Computed values

compound  space group  case  theory  remark  total energy with respect to the C2/m configuration with 100% unlike-atom pairs [meV per atom]
monoclinic Cs4MgCdSn2  C2/m  C2/m atomic arrangement with 33% mixed pairs  HSE06  doubtful: it includes the strain energy of another functional's geometry  -8.642